Q: What does DFT (PBEsol) give for antisite disorder in TiSi$_2$ (Fddd) (chemical long-range order 0.89 on a scale from 0 for random to 1 for ordered)?
A: The minimum interatomic distance r$_{min}$ for Ti-Ti pairs is 2.56 Å, the smallest separation between any titanium atom and its nearest silicon neighbour is 2.42 Å and the minimum interatomic distance r$_{min}$ for Si-Si pairs is 2.29 Å.